Simulation summary

PBEsol with a finer k-mesh on r²SCAN+rVV10 geometries gives a Pca2_1 Hf0.5Zr0.5O2(001) ferroelectric capacitor with RuAl(110) top and bottom electrodes in short circuit (8 cation planes thick, ordered, RuAl in the CsCl structure strained to the film, abrupt single-domain, cubic fluorite reference for P, 1/2 H excess per outermost cation at the top interface, P oriented toward the top interface) (remark: the same calculation in HSE06 missed its lab check) an electron barrier (interface that the polarization points away from) of 1.42 eV, an electron barrier (interface that the polarization points toward) of 1.67 eV, a hole barrier (interface that the polarization points away from) of 2.63 eV and a hole barrier (interface that the polarization points toward) of 2.37 eV.
B3LYP-D4/C-PCM with 12 explicit outer waters predicts that aqueous [Sn(H2PO4)2(H2O)] (trigonal pyramidal, singlet, ligand bound by 2 phosphoryl O, protonated at phosphoryl O ×4; ligand, in any protonation state: phosphate) has a mean bond length from Sn to the ligand's phosphoryl O of 2.179 Å, a mean bond length from Sn to water of 2.291 Å, a number of hydrogen bonds donated to the outer waters of 3 and a number of hydrogen bonds accepted from the outer waters of 4.
r²SCAN+rVV10 gives an antiparallel bilayer of H-WTe2 on ZrS2 with its upper layer shifted 5/6 of the cell's long diagonal from AbC CbC stacking (sites lettered from the bottom, anions in capitals, strained to a common lattice, AbC AcA is at 1/3) (remark: not checked against measurements; rough, as the gap is nearly or fully closed) an energy relative to AbC AcA stacking of 58.98 meV per unit cell, an interlayer spacing between the facing atomic planes of 3.613 Å and an electrostatic potential step (vacuum above minus below) of 456.9 mV.
r²SCAN+rVV10 predicts that polar orthorhombic (Pca21) ZrO2 with Al on 6.25% of the cation sites and Cl on 3.12% of the anion sites (unstressed, one Zr30Al2O62Cl2 SQS, +P to −P along the lowest unconstrained path located, 32 f.u. switched) has a volume per cation site (at the transition state) of 33.78 Å³ and a calculated band gap (at the transition state) of 4.3 eV.
HSE06 predicts that an O vacancy with added 2 H near the interface of amorphous ZrO2 on amorphous SiO2 (1.2 Å into the amorphous ZrO2 from interface 1) (remark: one site in one model; this method missed its lab check) has an isotropic Zr-91 hyperfine coupling of the atom with the most spin (charge state +1) of -55.2 MHz.
harmonic transition-state theory on rev-vdW-DF2 predicts that the reaction Rh(Cp)* → Rh* + (Cp)* on Rh(100) (remark: this method missed its lab check on barriers) has a log10 of the forward rate constant in s⁻¹ (200 °C) of 5.9, a log10 of the forward rate constant in s⁻¹ (300 °C) of 6.9, a log10 of the forward rate constant in s⁻¹ (400 °C) of 7.6 and a log10 of the backward rate constant in s⁻¹ (300 °C, per site at unit coverages) of 3.2.
ωB97M-V//ωB97X-D3(BJ) predicts that the product complex of the gas-phase ligand exchange Al(C2H5)(CH3)2 + Zn(C2H5)2 → Al(C2H5)2(CH3) + Zn(C2H5)(CH3) (singlet) (remark: not checked against measurements) has an enthalpy at 298 K relative to the separated reactants of -49.8 kJ/mol.
r2SCAN gives one nitrogen atom introduced into the amorphous Ru37Ta37N26 structure (averaged over structural models, ZPE neglected) (remark: not checked against measurements; a learned potential made the glass) a solution energy at the most stable site (per atom, from N2 gas) of -1.27 eV.